DFT results

According to DFT (PBEsol), Fe<sub>3</sub>GaAl [R-3m, No. 166] has a magnetic moment per atom of 1.06 μ_B/atom.